compound	method	remark	reaction energy (each species adsorbed separately) [eV]
reaction MoH2Cp2* + O* → MoH2(cyclo[CCHCHCHCH])(Cp)* + OH* on Mo(321)	optB88-vdW//rev-vdW-DF2	this method puts whole depositions too far uphill	-0.50